With r2SCAN+rVV10, we obtain for Fm-3m Al(100) on P4/mmm MnAl(001) a closest atomic contact across the interface of 2.64 Å.

With r2SCAN+rVV10 with HSE06 band edges, we obtain for P63/mmc Pt2B(0001) on P-1 Bi4O7(110) (remark: this method failed a lab check: a barrier's change between two metals on one substrate) a Schottky barrier Φ$_{n}$ of 0.864 eV and a Schottky barrier Φ$_{p}$ of 1.23 eV.